{"compound": "SiCl₃ on Si-terminated NbSi₂(101̄2)", "method": "rev-vdW-DF2", "minimum adsorbate–surface Si–Nb distance [Å]": 2.60, "minimum adsorbate–surface Cl–Nb distance [Å]": 2.86, "longest chlorine-silicon bond length in the adsorbate [Å]": 2.23}
{"compound": "polar o-phase (Pca21) Hf₀.₅Zr₀.₅O₂ (110) film with 8 layers of metal ions and vacuum on both sides", "system": "spontaneous polarization along c, Hf/Zr/Hf/Zr plane sequence, top and bottom surfaces each with 3 H₂O added per 37 Å²", "method": "r2SCAN+rVV10", "remark": "not checked against measurements", "layer-averaged bond length for cation layer 1 (layer 1 outermost, both faces averaged) [Å]": 2.134, "layer-averaged bond length for cation layer 2 (layer 1 outermost, both faces averaged) [Å]": 2.131, "layer-averaged bond length for cation layer 3 (layer 1 outermost, both faces averaged) [Å]": 2.138, "layer-averaged bond length for cation layer 4 (layer 1 outermost, both faces averaged) [Å]": 2.137}
{"compound": "Ga-doped Nb(110) (one substitutional dopant, site 2.2 Å below the surface)", "method": "r2SCAN+rVV10 on rescaled rev-vdW-DF2 geometries", "remark": "the same calculation in rev-vdW-DF2 missed its lab check on pure metals", "substitution energy of Ga for Nb (Ga referenced to gas-phase GaH₃ minus 3/2 H₂, Nb to solid Nb) [eV]": -2.10, "segregation energy E_seg with respect to the same type of site at a depth of 4.6 Å (negative if this site is favoured) [eV]": 0.36}
{"compound": "splitting of chemisorbed Al(CH₃)₂Cl into adsorbed Al(CH₃)₂ and a chlorine adatom on Al-terminated Al₃Ti(110)", "method": "r2SCAN+rVV10//rev-vdW-DF2", "remark": "the same calculation in rev-vdW-DF2 missed its lab check; an adsorbate has partly split; only an estimate, as no saddle converged; the top lies below the separated reactants or products", "barrier height from the adsorbed reactant to the transition state [eV]": -0.11}
{"compound": "pristine Pt(111)", "system": "one impact of a neutral 6.8 eV Xe atom, polar angle of incidence 45°, impact parameters of 0.44 Å and 1.89 Å with respect to two first-layer Pt atoms, surface temperature 0 K, depth counted downward from the top host atom", "method": "r2SCAN molecular dynamics", "remark": "one trajectory, not a mean", "potential energy gained by the system at time 130.1 fs [eV]": 2.82, "potential energy gained by the system at time 136.1 fs [eV]": 2.75, "potential energy gained by the system at time 194.8 fs [eV]": 1.90, "potential energy gained by the system at time 222.9 fs [eV]": 1.87, "potential energy gained by the system at time 251 fs [eV]": 2.00, "potential energy gained by the system at time 307.3 fs [eV]": 1.34}
{"compound": "NH3 adsorbed on Si/Ti-terminated C54-TiSi2(131) (axes a < b < c)", "method": "rev-vdW-DF2", "minimum adsorbate–surface N–Ti distance [Å]": 2.23, "d(N–H) in the adsorbate [Å]": 1.02}
{"compound": "amorphous In-Ga-Zn oxide (In:Ga:Zn = 4:1:1)", "system": "O atom (neighbours Zn at 1.94 Å (which has 4 O), Zn at 1.95 Å (4 O), In at 2.02 Å (3 O); 2.99 Å from the defect) at an O vacancy holding one H (charge -1; as H on metal; the missing O was bonded to 3 In and 1 Ga; nearest metals In at 2.2 Å, In at 2.2 Å, Ga at 2.6 Å, In at 2.9 Å and In at 3.0 Å)", "method": "r2SCAN ΔSCF", "remark": "not checked against measurements; a learned potential made the glass; metals trap two of the electrons, and in HSE06 such forms are almost never as stable as charge +1; includes a lasting rearrangement of the glass; without the cell's charged background, about 0.2 eV higher per unit of positive charge", "ΔBE(O 1s) relative to the O mean in the defect-free film [eV]": -0.50}
{"compound": "aqueous conversion of [Al(C2H5NO2)(OH)(H2O)4]²⁺ (octahedral, singlet, ligand bound by 1 carboxyl O, protonated at amine N) to [Al(C2H5NO2)(OH)(H2O)3]²⁺ (trigonal bipyramidal, singlet, ligand bound by 1 carboxyl O, protonated at amine N)", "system": "balanced by liquid water; ligand, in any protonation state: glycinate", "method": "LC-ωPBE-D3(BJ)/SMD//B3LYP-D4 with no outer waters", "remark": "not checked against measurements", "standard ΔG at 25 °C [kJ/mol]": 17.3}